DFT results

Ga on Zn's site next to a vacancy of Zn in InGaZnO4 [P2/m] (Ga and Zn ordered in rows, charge 0, spin 1/2, about Cs symmetry, nucleus: O with 3 In at 2.22 Å, with the most spin) was studied in PBEsol on HSE06 geometries (remark: this charge is never the stable one), where its ¹⁷O Fermi contact term equals -19.9 MHz, its ¹⁷O anisotropic HFCC A_aniso (A∥ = A_iso + 2A_aniso) equals -74.3 MHz, its ¹⁷O quadrupolar coupling constant CQ equals -6.38 MHz and its Voronoi atomic spin population ρ equals 0.515 electrons. Interstitial H adjacent to substitutional Cl on the O site in alpha-aluminum(III) oxide [R3̄c] (charge +1, spin 1/2, about C1 symmetry, nucleus: O with 4 Al at 1.86 to 1.98 Å and 1 H at 2.03 Å, 2.03 Å from the atom with the most spin) was studied in r²SCAN on HSE06 geometries (remark: this charge is never the stable one; in a test radical the isotropic part was over 25% off the all-electron value), where its ¹⁷O Fermi contact term equals -36.8 MHz and its ¹⁷O anisotropic HFCC A_aniso (A∥ = A_iso + 2A_aniso) equals -9.57 MHz. Cu on Zr's site in monoclinic ZrO2 [P21/c] (charge -2, spin 1/2, about C1 symmetry, nucleus: O with 4 Zr at 2.14 to 2.26 Å, 4.41 Å from the atom with the most spin) was studied in r²SCAN on HSE06 geometries (remark: in a test radical the isotropic part was over 25% off the all-electron value), where its ¹⁷O Fermi contact term equals -2.80 MHz and its ¹⁷O anisotropic HFCC A_aniso (A∥ = A_iso + 2A_aniso) equals -1.20 MHz. Within PBEsol on HSE06 geometries, substitutional F on the O site adjacent to substitutional C on the O site in monoclinic hafnium(IV) oxide (charge +2, spin 1/2, on the O site with 3 Hf at a mean 2.08 Å and the O site with 3 Hf at a mean 2.08 Å, about C1 symmetry, nucleus: O with 3 Hf at 2.05 to 2.13 Å, 2.77 Å from the atom with the most spin) is found to have a ¹⁷O Fermi contact term of -5.04 MHz, a ¹⁷O anisotropic HFCC A_aniso (A∥ = A_iso + 2A_aniso) of -3.81 MHz and a Voronoi atomic spin population ρ of 0.030 electrons. Within r²SCAN on HSE06 geometries, substitutional Al on the Ti site in rutile titanium(IV) oxide [P4₂/mnm] (charge 0, spin 1/2, about C1 symmetry, nucleus: O with 2 Ti at 1.89 to 1.98 Å and 1 Al at 1.94 Å, 2.69 Å from the atom with the most spin) (remark: in a test radical the isotropic part was over 25% off the all-electron value) is found to have a ¹⁷O Fermi contact term of -7.31 MHz and a ¹⁷O anisotropic HFCC A_aniso (A∥ = A_iso + 2A_aniso) of -5.97 MHz. Within r²SCAN on HSE06 geometries, substitutional Cu on the Ga site in beta-gallium sesquioxide (charge -1, spin 1/2, on the Ga site with 6 O at a mean 2.00 Å, about C1 symmetry, nucleus: O with 2 Ga at 1.80 to 1.89 Å and 1 Cu at 2.05 Å, 2.05 Å from the atom with the most spin) (remark: in a test radical the isotropic part was over 25% off the all-electron value) is found to have a ¹⁷O Fermi contact term of -18.9 MHz and a ¹⁷O anisotropic HFCC A_aniso (A∥ = A_iso + 2A_aniso) of -7.37 MHz. Within DD-PBE0 on HSE06 geometries, C on O's site next to interstitial H in α-quartz SiO2 [P3221] (charge 0, spin 1/2, about C1 symmetry, nucleus: O with 2 Si at 1.61 Å, 3.3 Å from the atom with the most spin) is found to have a ¹⁷O Fermi contact term of -4.47 MHz, a ¹⁷O anisotropic HFCC A_aniso (A∥ = A_iso + 2A_aniso) of -1.05 MHz, a ¹⁷O quadrupolar coupling constant CQ of -5.55 MHz and a Voronoi atomic spin population ρ of 0.009 electrons. A vacancy of O next to a vacancy of Zn in wurtzite ZnO [P63mc] (charge +1, spin 1/2, about C1 symmetry, nucleus: O with 4 Zn at 1.96 to 1.98 Å, 3.02 Å from the atom with the most spin) was studied in hybrid DFT (HSE06), where its ¹⁷O Fermi contact term equals -3.79 MHz, its ¹⁷O anisotropic HFCC A_aniso (A∥ = A_iso + 2A_aniso) equals -5.31 MHz, its ¹⁷O quadrupolar coupling constant CQ equals -0.50 MHz, its η equals 0.47, its Voronoi atomic spin population ρ equals 0.028 electrons and its s-projected spin magnetization within the atom's PAW sphere equals 0.001 electrons. An O vacancy adjacent to substitutional C on the O site in hafnium zirconate [Pc] (polar orthorhombic phase, Hf and Zr in alternate (001) planes, charge +3, spin 1/2, on the O site with 1 Hf and 2 Zr at a mean 2.11 Å and the O site with 2 Hf and 1 Zr at a mean 2.11 Å, about C1 symmetry, nucleus: O with 2 Hf at 2.08 to 2.22 Å and 2 Zr at 2.14 to 2.25 Å, 4.23 Å from the atom with the most spin) was studied in PBEsol on HSE06 geometries, where its ¹⁷O Fermi contact term equals -7.32 MHz, its ¹⁷O anisotropic HFCC A_aniso (A∥ = A_iso + 2A_aniso) equals -3.87 MHz, its ¹⁷O quadrupolar coupling constant CQ equals -1.34 MHz and its Voronoi atomic spin population ρ equals 0.024 electrons. An O vacancy in hafnium(IV) silicate [I4₁/amd] (charge -1, spin 1/2, about Cs symmetry, nucleus: O with 1 Si at 1.69 Å and 2 Hf at 2.09 to 2.23 Å, 3.94 Å from the atom with the most spin, mean of 2 alike) was studied in PBEsol on HSE06 geometries (remark: this charge is never the stable one), where its ¹⁷O Fermi contact term equals -12.7 MHz, its ¹⁷O anisotropic HFCC A_aniso (A∥ = A_iso + 2A_aniso) equals -1.53 MHz and its Voronoi atomic spin population ρ equals 0.012 electrons. Within r²SCAN on HSE06 geometries, substitutional P on the O site in magnesium monoxide (charge 0, spin 1/2, about D3d symmetry, nucleus: O with 6 Mg at 2.09 to 2.18 Å, 3.01 Å from the atom with the most spin, mean of 6 alike) (remark: in a test radical the isotropic part was over 25% off the all-electron value) is found to have a ¹⁷O Fermi contact term of -19.4 MHz and a ¹⁷O anisotropic HFCC A_aniso (A∥ = A_iso + 2A_aniso) of -7.29 MHz. Within hybrid DFT (HSE06), interstitial H adjacent to substitutional B on the Si site in disilicon dinitride oxide [Cmc2₁] (charge +1, spin 1/2, about C1 symmetry, nucleus: O with 1 B at 1.43 Å and 1 Si at 1.64 Å, 2.45 Å from the atom with the most spin) is found to have a ¹⁷O Fermi contact term of -17.8 MHz, a ¹⁷O anisotropic HFCC A_aniso (A∥ = A_iso + 2A_aniso) of -7.09 MHz, a ¹⁷O quadrupolar coupling constant CQ of -6.64 MHz, a η of 0.18, a Voronoi atomic spin population ρ of 0.039 electrons and a s-projected spin magnetization within the atom's PAW sphere of 0.002 electrons.